{"formula": "amorphous-phase InGaZnO4", "case": "Ga atom (bonded to 4 O; 2.92 Å from the defect) at an O vacancy holding one H (charge -1; as H on metal; the missing O was bonded to 1 In, 2 Ga and 1 Zn; nearest metals Zn at 1.9 Å, Ga at 1.9 Å, In at 2.5 Å, Ga at 2.9 Å and Ga at 3.1 Å)", "xc": "LAK on r2SCAN geometries", "remark": "such values missed their lab check; a learned potential made the glass; it may ionize in a larger cell; metals trap two of the electrons, and in HSE06 such forms are almost never as stable as charge +1; includes a lasting rearrangement of the glass", "quadrupole interaction constant C_Q of the ⁷¹Ga nucleus [MHz]": 16.6}
{"formula": "amorphous In-Ga oxide (In:Ga = 1:1)", "case": "Ga atom (neighbours O at 1.85, 1.88, 1.94 and 1.95 Å; H at 1.77 Å; nearest metal Ga at 2.93 Å; 1.77 Å from the defect) at interstitial H (charge -1; as H on metal; nearest metals Ga at 1.8 Å, In at 2.1 Å, In at 2.3 Å, In at 3.0 Å and Ga at 3.3 Å)", "xc": "r2SCAN", "remark": "such values missed their lab check; a learned potential made the glass; usually not the lowest form at this charge", "quadrupole interaction constant C_Q of the ⁷¹Ga nucleus [MHz]": 18.5, "η (EFG)": 0.69}
{"formula": "In-Ga-O in the amorphous phase (In:Ga at. ratio 3:1)", "case": "Ga atom (bonded to 5 O at 1.82 to 2.22 Å), defect-free, melt-quenched sample 7", "xc": "HSE06 on r2SCAN geometries", "remark": "such values missed their lab check; a learned potential made the glass", "quadrupole interaction constant C_Q of the ⁷¹Ga nucleus [MHz]": 16.6}
{"formula": "amorphous 2:3:1 indium-gallium-zinc oxide", "case": "Ga atom (bonded to 4 O; 3.70 Å from the defect) at an O vacancy holding two H (charge 0; as two H on metals; the missing O was bonded to 1 In and 2 Ga; nearest metals Ga at 1.8 Å, In at 2.2 Å, Ga at 2.4 Å, Ga at 3.4 Å and Ga at 3.8 Å)", "xc": "r2SCAN", "remark": "such values missed their lab check; a learned potential made the glass", "quadrupole interaction constant C_Q of the ⁷¹Ga nucleus [MHz]": 16.0, "η (EFG)": 0.50}
{"formula": "amorphous 1:1:4 indium-gallium-zinc oxide", "case": "Ga atom (bonded to 4 O; to 5 O without the defect; 2.32 Å from the defect) at an O vacancy (charge +2; the missing O was bonded to 1 In, 1 Ga and 2 Zn; nearest metals Zn at 2.1 Å, Zn at 2.3 Å, Ga at 2.3 Å, In at 2.6 Å and Ga at 2.9 Å)", "xc": "LAK on r2SCAN geometries", "remark": "such values missed their lab check; a learned potential made the glass", "quadrupole interaction constant C_Q of the ⁷¹Ga nucleus [MHz]": -13.3}
{"formula": "amorphous 1:4:1 indium-gallium-zinc oxide", "case": "Ga atom (bonded to 4 O; 3.98 Å from the defect) at an O vacancy holding one H (charge +1; as H on metal; the missing O was bonded to 1 In, 1 Ga and 1 Zn; nearest metals Ga at 1.9 Å, In at 2.1 Å, Zn at 2.2 Å, Ga at 3.5 Å and Zn at 3.6 Å)", "xc": "r2SCAN", "remark": "such values missed their lab check; a learned potential made the glass", "quadrupole interaction constant C_Q of the ⁷¹Ga nucleus [MHz]": -12.6, "η (EFG)": 0.81}
{"formula": "amorphous-phase Ga2O3", "case": "Ga atom (bonded to 4 O at 1.79 to 1.88 Å), defect-free, melt-quenched sample 5", "xc": "r2SCAN", "remark": "such values missed their lab check; a learned potential made the glass; the sign means little, as η is near 1", "quadrupole interaction constant C_Q of the ⁷¹Ga nucleus [MHz]": -21.1, "η (EFG)": 0.96}
{"formula": "In-Ga-O in the amorphous phase (In:Ga at. ratio 1:5)", "case": "Ga atom (bonded to 4 O; 3.85 Å from the defect) at interstitial H (charge -1; as a hydroxyl; nearest metals Ga at 2.2 Å, Ga at 2.3 Å, Ga at 2.3 Å, Ga at 2.6 Å and Ga at 2.7 Å)", "xc": "r2SCAN", "remark": "such values missed their lab check; a learned potential made the glass; metals trap two of the electrons, and in HSE06 such forms are almost never as stable as charge +1; includes a lasting rearrangement of the glass", "quadrupole interaction constant C_Q of the ⁷¹Ga nucleus [MHz]": -16.3, "η (EFG)": 0.36}
{"formula": "Ga-Zn-O in the amorphous phase (Ga:Zn at. ratio 1:2)", "case": "Ga atom (with a share of the trapped electrons; neighbours O at 1.89, 2.01 and 2.04 Å; nearest metal Zn at 2.61 Å; 1.65 Å from the defect) at an O vacancy holding one H (charge -1; as H on metal; the missing O was bonded to 1 Ga and 3 Zn; nearest metals Ga at 1.7 Å, Zn at 1.9 Å, Zn at 2.1 Å, Zn at 2.3 Å and Ga at 3.5 Å)", "xc": "HSE06 on r2SCAN geometries", "remark": "such values missed their lab check; a learned potential made the glass; metals trap two of the electrons, and in HSE06 such forms are almost never as stable as charge +1", "quadrupole interaction constant C_Q of the ⁷¹Ga nucleus [MHz]": -28.2, "η (EFG)": 0.69}
{"formula": "In-Ga-O in the amorphous phase (In:Ga at. ratio 2:1)", "case": "Ga atom (neighbours O at 1.83, 1.86, 1.87 and 1.89 Å; nearest metal Ga at 3.07 Å; 1.77 Å from the defect) at an O vacancy (charge +2; the missing O was bonded to 3 In and 1 Ga; nearest metals Ga at 1.8 Å, In at 2.1 Å, In at 2.1 Å, In at 2.6 Å and Ga at 3.8 Å)", "xc": "LAK on r2SCAN geometries", "remark": "such values missed their lab check; a learned potential made the glass; includes a lasting rearrangement of the glass", "quadrupole interaction constant C_Q of the ⁷¹Ga nucleus [MHz]": -17.8, "η (EFG)": 0.84}
{"formula": "amorphous Ga-Zn oxide (Ga:Zn = 5:1)", "case": "Ga atom (bonded to 4 O; 3.61 Å from the defect) at an O vacancy (charge 0; the missing O was bonded to 3 Ga; nearest metals Ga at 1.4 Å, Ga at 1.6 Å, Ga at 2.6 Å, Ga at 3.3 Å and Ga at 3.3 Å)", "xc": "LAK on r2SCAN geometries", "remark": "such values missed their lab check; a learned potential made the glass; includes a lasting rearrangement of the glass; the sign means little, as η is near 1", "quadrupole interaction constant C_Q of the ⁷¹Ga nucleus [MHz]": 12.5}
{"formula": "amorphous 3:2:1 indium-gallium-zinc oxide", "case": "Ga atom (bonded to 5 O; 2.57 Å from the defect) at an O vacancy (charge 0; the missing O was bonded to 1 In, 1 Ga and 2 Zn; nearest metals In at 1.7 Å, Zn at 1.9 Å, Zn at 2.2 Å, Ga at 2.6 Å and In at 3.6 Å)", "xc": "LAK on r2SCAN geometries", "remark": "such values missed their lab check; a learned potential made the glass; includes a lasting rearrangement of the glass", "quadrupole interaction constant C_Q of the ⁷¹Ga nucleus [MHz]": -16.1}
{"formula": "Ga-Zn-O in the amorphous phase (Ga:Zn at. ratio 2:1)", "case": "Ga atom (neighbours O at 1.86, 1.90 and 1.90 Å; H at 1.55 Å; nearest metal Ga at 2.77 Å; 1.55 Å from the defect) at interstitial H (charge -1; as H on metal; nearest metals Ga at 1.5 Å, Zn at 2.4 Å, Ga at 2.5 Å, Ga at 2.9 Å and Ga at 3.3 Å)", "xc": "HSE06 on r2SCAN geometries", "remark": "such values missed their lab check; a learned potential made the glass; usually not the lowest form at this charge", "quadrupole interaction constant C_Q of the ⁷¹Ga nucleus [MHz]": -27.5, "η (EFG)": 0.40}
{"formula": "amorphous 2:1:3 indium-gallium-zinc oxide", "case": "Ga atom (bonded to 4 O; 3.82 Å from the defect) at an O vacancy (charge 0; the missing O was bonded to 1 In and 2 Zn; nearest metals Zn at 1.2 Å, In at 1.8 Å, Zn at 2.5 Å, Zn at 3.3 Å and Zn at 3.3 Å)", "xc": "HSE06 on r2SCAN geometries", "remark": "such values missed their lab check; a learned potential made the glass", "quadrupole interaction constant C_Q of the ⁷¹Ga nucleus [MHz]": -13.1}
{"formula": "amorphous In-Ga-Zn oxide (In:Ga:Zn = 1:2:1)", "case": "Ga atom (neighbours O at 1.82, 1.87, 1.99, 2.01 and 2.03 Å; nearest metal In at 3.12 Å; 2.8 Å from the defect) at interstitial H (charge +1; as a hydroxyl; nearest metals Zn at 2.3 Å, In at 2.4 Å, Ga at 2.6 Å, In at 2.6 Å and Ga at 2.8 Å)", "xc": "LAK on r2SCAN geometries", "remark": "such values missed their lab check; a learned potential made the glass", "quadrupole interaction constant C_Q of the ⁷¹Ga nucleus [MHz]": -20.7, "η (EFG)": 0.57}
{"formula": "In-Ga-O in the amorphous phase (In:Ga at. ratio 1:2)", "case": "Ga atom (bonded to 4 O; 3.60 Å from the defect) at interstitial H (charge -1; as H on metal; nearest metals Ga at 1.8 Å, In at 2.0 Å, In at 2.1 Å, Ga at 3.0 Å and Ga at 3.6 Å)", "xc": "HSE06 on r2SCAN geometries", "remark": "such values missed their lab check; a learned potential made the glass; usually not the lowest form at this charge", "quadrupole interaction constant C_Q of the ⁷¹Ga nucleus [MHz]": -17.8}